{"compound": "V-doped Σ9 (114)[1-10] symmetric tilt grain boundary in bcc Mo", "system": "1 solute atom per 0.84 nm²", "method": "r²SCAN", "remark": "only its sign was checked against measurements", "Rice-Wang ΔW_sep per solute, most favorable free-surface site on either side of the fracture (< 0 embrittling) [eV]": 0.12, "ΔW_sep per unit area with the solute on its preferred fracture surface, at the most stable site [J/m²]": 0.02}